Q: What does the study of a defect (r2SCAN, against HSE06's band edges) give for As incorporated on the Se sublattice (AsSe) in Ag3PSe4 (space group Pmn2_1)?
A: The energy of formation of the defect with the Fermi energy at the gap centre, in the growth limit that favours it is 1.38 eV.

Q: What does the study of a defect (r2SCAN, against HSE06's band edges) give for B incorporated on the Ge sublattice (BGe) in Be2GeSiN4 (space group Pc)?
A: The energy of formation of the defect with the Fermi energy at the gap centre, in the growth limit that favours it is 1.07 eV.

Task: estimate the the study of a defect (r2SCAN, against HSE06's band edges) result for N incorporated on the O sublattice (NO) in Cu2Pa4O11 (space group C2/c).
Answer: energy of formation of the defect with the Fermi energy at the gap centre, in the growth limit that favours it 2.99 eV

Q: What does the study of a defect (r2SCAN, against HSE06's band edges) give for Mg on Sc's site in LaScS3 (space group Pnma)?
A: The energy of formation of the defect with the Fermi energy at the gap centre, in the growth limit that favours it is -0.08 eV.

Task: estimate the the study of a defect (r2SCAN, against HSE06's band edges, with one trapped carrier's self-interaction removed) result for Si incorporated on the Ga sublattice (SiGa) in SrNdGaO4 (space group P2_1/c).
Answer: energy of formation of the defect with the Fermi energy at the gap centre, in the growth limit that favours it -0.05 eV

Q: What does the study of a defect (r2SCAN+rVV10, against HSE06's band edges) give for Sb incorporated on the Mg sublattice (SbMg) in MgTe2O5 (space group Pbcn)?
A: The energy of formation of the defect with the Fermi energy at the gap centre, in the growth limit that favours it is 2.07 eV.

Q: What does the study of a defect (r2SCAN+rVV10, against HSE06's band edges) give for a H interstitial defect (H_i) in Ca4Sn3Te7 (space group I4/mmm)?
A: The energy of formation of the defect with the Fermi energy at the gap centre, in the growth limit that favours it is 1.68 eV.

Q: What does the study of a defect (r2SCAN, against HSE06's band edges, with one trapped carrier's self-interaction removed) give for Na incorporated on the Sr sublattice (NaSr) in Sr3PtTi2O9 (space group P-3c1)?
A: The energy of formation of the defect with the Fermi energy at the gap centre, in the growth limit that favours it is 0.59 eV.

Q: What does the study of a defect (r2SCAN, against HSE06's band edges) give for B on Si's site in ZnBeSnSiN4 (space group Pc)?
A: The energy of formation of the defect with the Fermi energy at the gap centre, in the growth limit that favours it is 1.83 eV.

Task: estimate the the study of a defect (r2SCAN, against HSE06's band edges, with one trapped carrier's self-interaction removed) result for P incorporated on the S sublattice (PS) in CdAl2SeS3 (space group Pnma).
Answer: energy of formation of the defect with the Fermi energy at the gap centre, in the growth limit that favours it 0.24 eV

Task: estimate the the study of a defect (r2SCAN, against HSE06's band edges) result for interstitial H in Ca2SnTe3 (space group P-3m1).
Answer: energy of formation of the defect with the Fermi energy at the gap centre, in the growth limit that favours it 1.56 eV

Task: estimate the the study of a defect (r2SCAN, against HSE06's band edges) result for a H interstitial defect (H_i) in BaNb2O4 (space group Cmm2).
Answer: energy of formation of the defect with the Fermi energy at the gap centre, in the growth limit that favours it 0.68 eV

Q: What does the study of a defect (r2SCAN, against HSE06's band edges) give for a H interstitial defect (H_i) in YAP (YAlO3)?
A: The energy of formation of the defect with the Fermi energy at the gap centre, in the growth limit that favours it is 2.49 eV.

Q: What does the study of a defect (r2SCAN, against HSE06's band edges, with one trapped carrier's self-interaction removed) give for interstitial Li in LuAlO3 (space group Pnma)?
A: The energy of formation of the defect with the Fermi energy at the gap centre, in the growth limit that favours it is 2.22 eV and the formation energy of interstitial Li at mid-gap, referenced to elemental Li is 1.55 eV.

Task: estimate the the study of a defect (r2SCAN, against HSE06's band edges) result for N incorporated on the O sublattice (NO) in BaSrBiTaO6 (space group Pc).
Answer: energy of formation of the defect with the Fermi energy at the gap centre, in the growth limit that favours it 2.46 eV

Task: estimate the the study of a defect (r2SCAN, against HSE06's band edges) result for P on S's site in LiAg2CuSi2S6 (space group Pc).
Answer: energy of formation of the defect with the Fermi energy at the gap centre, in the growth limit that favours it 0.43 eV